When LaSn2 in I41/amd is calculated with r2SCAN+rVV10, the V/N is 31 Å³/atom.
We ran PBEsol on CsKNaAs in P-3m1 (remark: without LO-TO splitting) and found that its highest-frequency Γ mode without LO–TO splitting is 157 1/cm.
We ran r2SCAN on α-tin monoxide in #129 (-3% uniaxial strain along [110]) and found that its density of states N(E) averaged over approximately EF ± 0.2 eV is 0.042 states/eV per atom.
When CuGeZn2 in #25 is calculated with PBEsol, the V/N is 14 Å³/atom.